According to r2SCAN+rVV10, AgBr3LiTl in P21/m has a Li–Br nearest-neighbor distance of 2.56 Å, an Ag–Br nearest-neighbor distance of 2.66 Å and a Tl–Br nearest-neighbor distance of 3.20 Å.
According to HSE, P3N3Br3F3 in Cmc21 has a calculated Eg of 5.94 eV.
According to r²SCAN, lithium superoxide in Pbca has a modulus of elasticity in shear of 22.8 GPa, a modulus of elasticity of 58.4 GPa, a transverse contraction ratio of 0.28, a ρ of 2.25 g/cm^3, an inverse volume compressibility of 40.3 GPa and an elastic anisotropy (universal index) of 2.9.
According to r²SCAN, Co5IrGa6 in Cmmm has a mean Bader basin volume V_Bader of Co of 11.9 Å³, a mean Bader basin volume V_Bader of Ir of 18.4 Å³ and a mean Bader basin volume V_Bader of Ga of 11.2 Å³.
At the r²SCAN level, Cu2GeSiSr in I4mm shows an average Sr Bader charge of 1.36 e, an average Cu Bader charge of -0.20 e, an average Ge Bader charge of -0.60 e and an average Si Bader charge of -0.37 e.
According to r2SCAN + SOC, AcNaSe2 in R-3m has a valence-band spin-splitting energy of 0.00 meV, a linear spin-splitting coefficient for holes of 0.00 eV Å, a conduction-band spin splitting of 0.00 meV and a linear spin-splitting coefficient of the conduction band of 0.00 eV Å.
According to r²SCAN, Mn2Pd3Pt2 in C2/m has a highest spin moment in any atom-centred sphere of 4.10 μ_B.
According to r2SCAN+rVV10, N5Rb in Pmmn has an occupation n_4p per Rb atom of 6.0, a DOS-weighted average of E − E_VBM over occupied Rb 4p states of -9.68 eV, an occupation n_2p per N atom of 3.2 and a DOS-weighted average of E − E_VBM over occupied N 2p states of -5.05 eV.
According to r²SCAN, AuLaO in P4/nmm has a calculated minimum direct band gap with spin-orbit coupling of 0.93 eV.
According to r2SCAN+rVV10, NiPSr2 in R3m has an average Sr Bader charge of 0.87 e, an average Ni Bader charge of -0.41 e and an average P Bader charge of -1.34 e.
At the r²SCAN level, AgInMn2S4 in I-42m shows a modulus of elasticity in shear of 16.2 GPa, a modulus of elasticity of 44.7 GPa, a transverse contraction ratio of 0.38, a ρ of 4.18 g/cm^3, an inverse volume compressibility of 59.9 GPa and an elastic anisotropy (universal index) of 0.95.
At the r2SCAN+rVV10 level, Mg(IO3)2·4H2O in P21/c shows a hole effective mass at 3° from the normal to the bc plane of 4.8 m_e, an effective hole mass parallel to b of 13 m_e and an effective mass of holes at 3° to the c-axis of 17 m_e.
At the r2SCAN+rVV10 level, C6H2Cl2INO2 in Pnma shows an occupation n_2p per N atom of 1.8, a DOS-weighted average of E − E_VBM over occupied N 2p states of -8.14 eV, an occupation n_5p per I atom of 4.8, a DOS-weighted average of E − E_VBM over occupied I 5p states of -1.40 eV, an occupation n_3p per Cl atom of 5.0 and a DOS-weighted average of E − E_VBM over occupied Cl 3p states of -3.14 eV.
According to r²SCAN, CoRhPt in I4mm has a volume-normalized absorption cross section of a small nanosphere in water (400–700 nm) of 11 μm²/μm³ and a volume-normalized absorption cross section of a small nanosphere in water (700–1350 nm) of 2.4 μm²/μm³.
According to r2SCAN+U, Tutton salt Rb2Mn(SeO4)2·6H2O has a mean Bader basin volume V_Bader of Rb of 27.6 Å³, a mean Bader basin volume V_Bader of Mn of 10.3 Å³, a mean Bader basin volume V_Bader of H of 1.7 Å³, a mean Bader basin volume V_Bader of Se of 8.7 Å³ and a mean Bader basin volume V_Bader of O of 18.5 Å³.
According to r2SCAN+rVV10, Sr2ScHfAs4 in P2/m has an avg. Im ε_inter for λ from 800 to 2500 nm of 12.
At the r2SCAN+U level, FeIrNa2O6 in Cm shows a highest spin moment in any atom-centred sphere of 3.89 μ_B.
At the r²SCAN level, K2Mg2Ge2O7 in P-31m shows an energy above the hull (EAH) of 0.0 meV/atom, an E_coh of 4.80 eV/atom and a ρ of 4.02 g/cm^3.
At the r²SCAN level, Al6Au3Co in P3m1 shows a CIELAB lightness L* of 78, a CIE 1976 a* coordinate of -2, a b* of -1 and a colour coordinate C* (CIELAB) of 2.
According to r2SCAN+rVV10, C16H15 in P-1 has an elastic tensor component C44 of 5.3 GPa, an elastic tensor component C55 of 5.7 GPa, an elastic tensor component C66 of 6.1 GPa, an elastic tensor component C14 of -1.1 GPa, an elastic tensor component C15 of -1.3 GPa and an elastic tensor component C16 of -0.6 GPa.
At the r2SCAN+rVV10 level, AsOPtSr4 in I4mm shows a mean Bader basin volume V_Bader of Sr of 19.8 Å³, a mean Bader basin volume V_Bader of Pt of 45.6 Å³, a mean Bader basin volume V_Bader of As of 45.5 Å³ and a mean Bader basin volume V_Bader of O of 15.6 Å³.
At the r²SCAN level, CuHg2InS4 in Pmn21 shows a Vzz at the Cu nucleus of 0.68 ×10²¹ V/m², an asymmetry parameter η of the Cu EFG tensor of 0.53, a magnitude of CQ(Cu) of 3.61 MHz, a Cu NQR frequency ν_NQR (highest line) of 1.89 MHz, a Vzz at the In nucleus of 2.00 ×10²¹ V/m² and an asymmetry parameter η of the In EFG tensor of 0.36.
According to r2SCAN+rVV10, SbYZr in I4/mmm has a saturation magnetisation μ_0M_s of 0.052 T and a spin polarization at EF of -21 %.
At the HSE level, Bi2LaO4Se in P4/mmm shows a max abs(m) in Se atomic spheres of 0.79 μ_B.
At the r²SCAN level, titanium trialuminide in I4/mmm shows a maximum ρλ over the transport axes of 44.3 ×10⁻¹⁶ Ω m².
At the GW (G₀W₀@r2SCAN) level, TlSmTe2 in R-3m (remark: 4f levels left out) shows a calculated minimum direct band gap of 2.37 eV, a renormalisation factor Z at the valence-band maximum of 0.79, a Z factor at the conduction band edge of 0.78, a calculated Eg^SOC of 1.32 eV and a calculated minimum direct band gap with spin-orbit coupling of 2.20 eV.
At the r²SCAN level, Cu5AuGe2 in I4/mmm shows an occupation n_3d per Cu atom of 9.8, a DOS-weighted average of E − EF over occupied Cu 3d states of -3.19 eV, an occupation n_5d per Au atom of 9.6, a DOS-weighted average of E − EF over occupied Au 5d states of -5.68 eV, an occupation n_4s per Ge atom of 1.6 and a DOS-weighted average of E − EF over occupied Ge 4s states of -8.90 eV.
According to HSE, Np3O10Rb4 in I4/mmm has a calculated Eg of 0.00 eV.
According to r2SCAN+rVV10, Y3Bi2S in P-3m1 has a volume of 27.5 A^3/atom.
At the r²SCAN level, AgCa2Ga2 in C2/m shows a bulk modulus B0 of 49 GPa.
At the r²SCAN level, KPr(SO4)2 in P-1 shows an electron effective mass m* of 5.10 m_e.
At the r²SCAN level, Ag2AuIn in I4/mmm shows a maximum ρλ over the transport axes of 12.0 ×10⁻¹⁶ Ω m².